Within r2SCAN+rVV10, NH4InBr2 (F-43m) is found to have a volume of 15.6 Å³/atom.